a single Bi adatom at a close-packed step of fcc Co(100) was studied in transition-state theory on RPBE (remark: the same calculation in r2SCAN+rVV10 missed its lab check on barriers; the prefactor is assumed, and may be tenfold off), where its kex,down per path (T = 25 °C) equals 0.00041 s⁻¹, its kex,down per path (T = 100 °C) equals 0.55 s⁻¹, its kex,down per path (T = 250 °C) equals 2000 s⁻¹ and its kex,down per path (T = 400 °C) equals 190000 s⁻¹.
The reaction N-AlCl2* + NH3 + NH3 → N-AlCl(NH2)* + NH3·HCl (co-reactant's ligand exchange; following N-H* + AlCl3 → N-AlCl2* + HCl; the grafted Al is bonded to one N and two NH2 of the surface) on β-Si3N4(0001) with 6.0 NH2 and 6.0 NH per nm² (1.50 nm² cell) was studied in rev-vdW-DF2//r2SCAN+rVV10 (remark: not checked against measurements), where its binding energy of both co-adsorbed molecules before reaction, negative if bound equals -0.71 eV.
Within LAK on r2SCAN geometries, an O atom (bonded to 2 Ga and 1 Zn; 1.60 Å from the defect) at an O vacancy (charge 0; the missing O was bonded to 3 Ga; nearest metals Ga at 1.5 Å, Ga at 1.9 Å, Ga at 2.1 Å, Zn at 3.2 Å and Zn at 3.6 Å) in amorphous Ga-Zn oxide (Ga:Zn = 1:1) (remark: such values missed their lab check; a learned potential made the glass; includes a lasting rearrangement of the glass) is found to have a C_Q (e²qQ/h) of ¹⁷O of 5.25 MHz.
Within r2SCAN+rVV10, SiMe3(NHSiMe3) adsorbed on bare rutile SnO2(110) (coverage 0.78 per nm², reacted: split into SiC3H10N (on O) and SiC3H9 (on O), 1 Si-C and 1 Si-N bonds opened and 1 C-N bond formed) (remark: not checked against measurements; electrons probably enter the slab's conduction band, so it's sensitive to the cell and method; depends on the slab's thickness; other products may be lower) is found to have an energy of reactive adsorption from the gas phase, negative for exothermic adsorption of -3.06 eV.
An N atom (in C9H17HfN2; bonded to 2 C and Hf, and to Al of the surface; one of 2 alike) of reacted HfCp(NMe2)3 (split into C9H17HfN2 (on Al and N) and C2H6N (on Al)) on clean AlN(101̄0) (θ = 0.59 nm⁻²) was studied in r2SCAN ΔSCF on r2SCAN+rVV10 geometries (remark: its lab check passed, but had no case like this; other products may be lower), where its N 1s core-level binding energy (CLBE, from the surface's pre-adsorption vacuum level, aligned to one measured peak) equals 403.74 eV, its N 1s CLS relative to the substrate component equals 2.63 eV, its initial-state part of BE(N 1s) − BE(substrate N 1s) equals 2.19 eV and its final-state contribution to the N 1s core-level shift relative to the substrate peak equals 0.44 eV.
An O atom (bonded to 1 In and 3 Zn; 3.18 Å from the defect) at interstitial H (charge -1; as a hydroxyl; nearest metals Zn at 2.4 Å, Zn at 2.4 Å, Zn at 2.5 Å, In at 2.5 Å and In at 3.1 Å) in In-Zn-O in the amorphous phase (In:Zn at. ratio 5:1) was studied in HSE06 on r2SCAN geometries (remark: such values missed their lab check; a learned potential made the glass; metals trap two of the electrons, and in HSE06 such forms are almost never as stable as charge +1; includes a lasting rearrangement of the glass), where its C_Q (e²qQ/h) of ¹⁷O equals -1.70 MHz.
The reaction O-Si(NMe2)3* + H2O → O-Si(NMe2)2(OH)* + HNMe2 (co-reactant's ligand exchange; following O-H* + Si(NMe2)4 → O-Si(NMe2)3* + HNMe2; the grafted Si is bonded to one O of the surface) on low-cristobalite SiO₂(101) carrying 4.9 single (Q³) SiOH groups per 100 Å² (slab area 1.63 nm² per cell) was studied in HSE06-D3(BJ)//r2SCAN+rVV10 with a ωB97M-V cluster correction (remark: r2SCAN+rVV10 missed its lab check on barriers), where its transition-state energy above the adsorbed reactants equals 1.29 eV, its saddle-point energy relative to the reactant asymptote equals 0.62 eV and its reverse barrier from the adsorbed products equals 1.44 eV.
A surface Hf atom (bonded to 4 O and 2 F, and to F of the adsorbate; 0.9 Å below the adsorbate-free surface's top heavy atom) beside intact adsorbed SiF4 on HfO₂(001) (monoclinic, fluorinated, bridging F: 7.6 nm⁻²) (θ = 0.95 nm⁻²) was studied in HSE06 ΔSCF on r2SCAN+rVV10 geometries (remark: its lab check passed, but had no case like this; one of several forms of this termination; the surface is metastable, as it has a lower form; its calibration, in a metal, may not carry over; at best metastable, as a reacted form is lower; less sure for a transition metal in a compound), where its Hf 4f7/2 core-level binding energy (CLBE, from the surface's pre-adsorption vacuum level, aligned to one measured peak) equals 23.01 eV.
Within r2SCAN-D4//ωB97X-D3(BJ), the gas-phase dissociative ionization e⁻ + Se(NHMe)(NEtMe) → Se(NEtMe)⁺ + NHMe + 2 e⁻ (remark: not checked against measurements) is found to have a reaction threshold energy from thermochemistry at 0 K of 9.37 eV.
Within HSE, extra N atom at an interstitial site near the SiO₂/Si₃N₄ interface (3.1 Å deep in a-Si₃N₄ from interface 1, 1 N + 2 Si bonded in charge state +1, 3 Si bonded in charge state -3) (remark: one site in one model) is found to have an integrated spin density in charge state 0 of 1 Bohr magnetons, a shortest bond length of the N atom, to N, charge state 0 of 1.364 Å, an intrinsic atomic orbital charge, N atom, q = 0 of -0.60 e and a largest Hirshfeld-projected spin on any one atom, an N atom, charge state 0 of 0.54 Bohr magnetons.
Within LAK on r2SCAN geometries, an In atom (bonded to 6 O; 3.68 Å from the defect) at an O vacancy holding one H (charge +1; as H on metal; the missing O was bonded to 2 In and 1 Ga; nearest metals In at 2.0 Å, Ga at 2.0 Å, In at 2.1 Å, Ga at 3.2 Å and Zn at 3.6 Å) in amorphous In-Ga-Zn oxide (In:Ga:Zn = 2:1:2) (remark: such values missed their lab check, which had only other elements; a learned potential made the glass; includes a lasting rearrangement of the glass) is found to have a nuclear quadrupole interaction constant C_Q(¹¹⁵In) of -296 MHz.
Within rev-vdW-DF2, N₂ adsorbed on N(CH₃)₂-precovered Mo(110) with 4.5 N(CH₃)₂ per nm² (cell cross-section 1.12 nm^2) is found to have a shortest N-Mo distance (adsorbate N, surface Mo) of 2.03 Å and a length of the N–N bond in the adsorbed state of 1.32 Å.